Calculated properties

Q: What does PBEsol give for a neutral Na monovacancy (V_Na) in NaCrSSe (space group R3m) (28-atom cell, from the pure elements) (remark: doubtful: it includes the strain energy of another functional's geometry)?
A: The defect formation energy is 2.11 eV.

Task: estimate the PET-MAD-S 1.6+D3(BJ) (machine-learned potential) result for a neutral Ga antisite on the As site (Ga_As) (next to 3 Ga and 1 In) in In4Ga2P3As3 (space group P1) (24-atom cell, from the pure elements).
Answer: defect formation energy 1.98 eV

Q: What does PBEsol give for a neutral Sb antisite on the Al site (Sb_Al) (site 6 of 6) in Al2SbBi (space group Pm) (24-atom cell, from the pure elements) (remark: doubtful)?
A: The defect formation energy is 1.25 eV.

Q: What does LDA give for a neutral Ni monovacancy (V_Ni) (site 2 of 2) in CoNi3Si8 (space group Pmmm) (24-atom cell, from the pure elements)?
A: The defect formation energy is 2.68 eV.

Task: estimate the r²SCAN+rVV10 result for a neutral W vacancy (next to 1 Ge and 9 Si) in W2GeSi3 (space group Pm) (24-atom cell, from the pure elements) (remark: doubtful: it includes the strain energy of another functional's geometry).
Answer: defect formation energy 3.27 eV

Task: estimate the MACE-MPA-0 (machine-learned potential) result for a neutral Se antisite on the W site (Se_W) in WMoSe2S2 (space group P-6m2) (24-atom cell, from the pure elements) (remark: doubtful: it includes the strain energy of another functional's geometry).
Answer: defect formation energy 4.96 eV

Q: What does PBE give for a neutral Ge monovacancy (V_Ge) (4-fold site) in ordered Ge1.5Si1.5N4 (space group R-3m) (28-atom cell, from the pure elements) (remark: doubtful: it includes the strain energy of another functional's geometry)?
A: The defect formation energy is 7.55 eV.

Task: estimate the AM05 result for a neutral In self-interstitial (In_i) in RbInS2 (space group I4/mcm) (32-atom cell, from the pure elements) (remark: doubtful: it includes the strain energy of another functional's geometry).
Answer: defect formation energy 3.38 eV

Task: estimate the r²SCAN+D3(BJ) result for a neutral Se monovacancy (V_Se) (site 2 of 2) in gamma-InSe (space group R3m) (28-atom cell, Se-rich).
Answer: defect formation energy 2.63 eV

Task: estimate the MACE-MPA-0+D3(BJ) (machine-learned potential) result for a neutral O interstitial in AgSbBr4 (space group P2/m) (24-atom cell, from the pure elements).
Answer: defect formation energy -0.94 eV

Q: What does SevenNet-0 (machine-learned potential) give for a neutral Cd monovacancy (V_Cd) (site 3 of 3) in MgCd3Zn2S6 (space group P1) (24-atom cell, from the pure elements)?
A: The defect formation energy is 3.35 eV.

Q: What does PBEsol give for a neutral Sb monovacancy (V_Sb) in B2AsSb (space group R3m) (28-atom cell, from the pure elements)?
A: The defect formation energy is 4.81 eV.

Q: What does PBE give for a neutral Ba antisite on the Zr site (Ba_Zr) in cubic BaZrO3 (35-atom cell, from the pure elements)?
A: The defect formation energy is 9.27 eV.

Task: estimate the MACE-MPA-0 (machine-learned potential) result for a neutral Si antisite on the Ge site (Si_Ge) in ordered Si0.5Ge0.25Sn0.25 (space group P3m1) (36-atom cell, from the pure elements).
Answer: defect formation energy 0.02 eV

Task: estimate the r²SCAN+rVV10 result for a neutral Ni antisite on the Pd site (Ni_Pd) in PtPdNi2Si4 (space group Pm) (32-atom cell, from the pure elements) (remark: doubtful: it includes the strain energy of another functional's geometry).
Answer: defect formation energy 0.16 eV

Task: estimate the PBEsol result for a neutral Al antisite on the In site (Al_In) (site 1 of 2) in In2GaAlN4 (space group I-4) (32-atom cell, from the pure elements).
Answer: defect formation energy -2.47 eV

Q: What does PBE give for a neutral Os antisite on the Nb site (Os_Nb) in Cr3Si-type Nb3Os (32-atom cell, Nb-rich)?
A: The defect formation energy is 1.37 eV.

Task: estimate the r²SCAN+D3(BJ) result for a neutral N vacancy in wurtzite AlN (space group P63mc) (36-atom cell, Al-rich) (remark: doubtful: it includes the strain energy of another functional's geometry).
Answer: defect formation energy 3.57 eV

Task: estimate the SevenNet-l3i5 (machine-learned potential) result for a neutral Pb monovacancy (V_Pb) (site 2 of 3) in ordered PbS0.6Se0.4 (space group C2/m) (30-atom cell, from the pure elements).
Answer: defect formation energy 1.44 eV

Task: estimate the PBE result for a neutral H interstitial in Ba2BiTaO6 (space group Pm) (30-atom cell, from the pure elements).
Answer: defect formation energy 1.45 eV

Q: What does MACE-MPA-0 (machine-learned potential) give for a neutral H interstitial in CuPt-ordered Ga2AsSb (space group R3m) (28-atom cell, from the pure elements)?
A: The defect formation energy is 0.87 eV.

Q: What does PW91 give for a neutral Nb monovacancy (V_Nb) in a sheet of NbS2 (36-atom cell, S-rich)?
A: The defect formation energy is 2.61 eV.

Task: estimate the LDA result for a neutral P monovacancy (V_P) in ordered InP0.5As0.5 (space group R3m) (28-atom cell, from the pure elements) (remark: doubtful: it includes the strain energy of another functional's geometry).
Answer: defect formation energy 2.88 eV

Task: estimate the PBE result for a neutral O monovacancy (V_O) (site 4 of 4) in CdZnW2O8 (space group P2) (24-atom cell, from the pure elements) (remark: doubtful: it includes the strain energy of another functional's geometry).
Answer: defect formation energy 4.40 eV